We ran WC on CdZn2P2 (P-42m) and found that its energy of formation is 0.10 eV per atom.
We ran HSE06@PBE on Cd2ZnSTe2 (Imm2) (+2% biaxial strain in the (001) plane, other dimensions held) and found that its calculated band gap is 1.44 eV.
When Gd2RuAg3 (P6_3/mmc) is calculated with PBE+U, the net moment is 2.44 μB per atom.
We ran DFT (PBEsol) on W3AlC2 (P6_3/mmc) and found that its volume is 12.3 Å³ per atom.
When SrPbS3 (R3m) is calculated with PET-MAD-S 1.6 (machine-learned potential) (remark: without LO-TO splitting), the top optical phonon is 221 cm⁻¹.
When titanium monosilicide (TiSi) (Cmmm) (+1.5% biaxial strain in the (001) plane) is calculated with DFT (PBEsol), the volume is 14.5 Å³ per atom.
When ZrNbN2 (P-6m2) is calculated with DFT-LDA (remark: without LO-TO splitting), the top optical phonon is 667 cm⁻¹.
When InAl3N4 (P3m1) (-1% biaxial strain in the (0001) plane) is calculated with DFT (PBEsol), the volume is 11.5 Å³ per atom.